Calculated properties

A (010)-oriented surface of CrGa2Sb2 (chromium gallium antimonide) in Ibam, no. 72 (17.5 Å thick) was studied in PBEsol, where its electron work function equals 4.5 eV.

corundum-type O3Ti2 in R-3c, no. 167 was studied in vdW-DF3-opt2 (remark: doubtful: the average over energy may be far from the value at the Fermi level itself, and can even change the other way), where its electronic DOS in a window of about ±0.4 eV centered on the Fermi energy equals 0.585 states/eV per atom.

Within PET-MAD-S 1.6 (machine-learned potential), BaPt4In6 intermetallic in I-42m, no. 121 is found to have a bulk modulus B of 93 GPa.

Within HSE06, a (010)-oriented surface of AlGaS2Se in Cm, no. 8 (5.6 Å thick) (remark: doubtful: the cells may differ in a second way, such as a distortion that only some of them made, so their differences needn't come from the stated change) is found to have a calculated minimum direct band gap of 3.325 eV.